## AlF$_{3}$, primary knock-on fluorine atom, α-AlF3 structure, bonded to 2 Al, 176-atom cell at 0 K, kicked about 3° off [-1010], 78° from pointing at a bonded neighbour, on a line that passes 0.2 Å from the F atom 3.4 Å ahead, one trajectory after a recoil of 20.6 eV
r2SCAN molecular dynamics results
potential energy increase ΔU with respect to the ideal lattice after 29.85 fs: 10.52 eV
potential energy increase ΔU with respect to the ideal lattice after 44.76 fs: 12.45 eV
potential energy increase ΔU with respect to the ideal lattice after 67.89 fs: 13.99 eV
potential energy increase ΔU with respect to the ideal lattice after 103.04 fs: 12.91 eV
potential energy increase ΔU with respect to the ideal lattice after 152.35 fs: 12.24 eV
potential energy increase ΔU with respect to the ideal lattice after 226.94 fs: 10.23 eV

## GaN [P6$_{3}$mc], primary knock-on gallium atom, wurtzite structure, bonded to 4 N, 192-atom cell at 0 K, kicked along [-0.52 1 -0.48 0.13], 41° from pointing at a bonded neighbour, on a line that passes 0.5 Å from the Ga atom 3.2 Å ahead, one trajectory after a recoil of 46.9 eV
HSE06 on r2SCAN geometries results
remark: not checked against measurements
maximum potential energy along the trajectory relative to the perfect crystal: 37.52 eV

## InGaAs$_{2}$, primary knock-on indium atom, CuAu-ordered zinc blende structure, bonded to 4 As, 144-atom cell at 0 K, kicked about 3° off [100], 56° from pointing at a bonded neighbour, on a line that passes 1.9 Å from the As atom 4.5 Å ahead, one trajectory after a recoil of 18.8 eV
RPBE on r2SCAN geometries results
remark: not checked against measurements
maximum potential energy along the trajectory relative to the perfect crystal: 13.23 eV

## WS$_{2}$, primary knock-on tungsten atom, 2H polytype, bonded to 6 S, 150-atom cell at 0 K, at r2SCAN+rVV10's lattice, kicked about 3° off [-1010], 38° from pointing at a bonded neighbour, on a line that passes 1.5 Å from the S atom 1.9 Å ahead, one trajectory after a recoil of 32.6 eV
r²SCAN results
remark: not checked against measurements; may be off, as a trajectory didn't conserve energy well
maximum potential energy along the trajectory relative to the perfect crystal: 27.09 eV

## InGaZnO$_{4}$, primary knock-on oxygen atom, layered, Ga/Zn-ordered structure, axes b < a < c, bonded to 3 In and 1 Zn, 182-atom cell at 0 K, kicked along [0.04 1 0.49], 31° from pointing at a bonded neighbour, on a line that passes 1.1 Å from the O atom 2.6 Å ahead, one trajectory after a recoil of 20.6 eV
r2SCAN molecular dynamics results
remark: may be off, as a trajectory didn't conserve energy well
potential energy increase ΔU with respect to the ideal lattice after 2.85 fs: 1.71 eV
potential energy increase ΔU with respect to the ideal lattice after 4.29 fs: 4.27 eV
potential energy increase ΔU with respect to the ideal lattice after 5.77 fs: 7.94 eV
potential energy increase ΔU with respect to the ideal lattice after 8.19 fs: 11.49 eV
potential energy increase ΔU with respect to the ideal lattice after 12.29 fs: 8.72 eV
potential energy increase ΔU with respect to the ideal lattice after 19.16 fs: 9.67 eV

## HfO$_{2}$, primary knock-on hafnium atom, monoclinic baddeleyite structure, axes a < b < c, β = 99°, bonded to 7 O, 192-atom cell at 0 K, kicked about 3° off the line of one of its bonds, away from that neighbour, 16° from pointing at a bonded neighbour, 68° from the c axis, on a line that passes 0.6 Å from the O atom 2.1 Å ahead, one trajectory after a recoil of 61.6 eV
HSE06 on r2SCAN geometries results
remark: not checked against measurements
maximum potential energy along the trajectory relative to the perfect crystal: 42.71 eV

## SiO$_{2}$, primary knock-on oxygen atom, α-quartz structure, bonded to 2 Si, 180-atom cell at 0 K, kicked about 3° off the line of one of its bonds, towards that neighbour, 3° from pointing at a bonded neighbour, 71° from the c axis, on a line that passes 0.1 Å from the Si atom 1.6 Å ahead, one trajectory after a recoil of 51.4 eV
r2SCAN molecular dynamics results
remark: the pseudopotentials are a few % off in the closest collision
potential energy increase ΔU with respect to the ideal lattice after 27.94 fs: 28.96 eV
potential energy increase ΔU with respect to the ideal lattice after 41.18 fs: 35.58 eV
potential energy increase ΔU with respect to the ideal lattice after 63.21 fs: 38.18 eV
potential energy increase ΔU with respect to the ideal lattice after 93.91 fs: 37.95 eV
potential energy increase ΔU with respect to the ideal lattice after 141.69 fs: 34.93 eV
potential energy increase ΔU with respect to the ideal lattice after 209.75 fs: 31.84 eV

## MoS2, recoiling Mo atom, 2H polytype, bonded to 6 S, 150-atom cell at 0 K, at r2SCAN+rVV10's lattice, kicked about 3° off [10-10], 65° from pointing at a bonded neighbour, on a line that passes 1.4 Å from the Mo atom 2.8 Å ahead, one trajectory after a recoil of 51.4 eV
r2SCAN molecular dynamics results
potential energy increase ΔU with respect to the ideal lattice after 763.47 fs: 21.81 eV
potential energy increase ΔU with respect to the ideal lattice after 1144.77 fs: 18.66 eV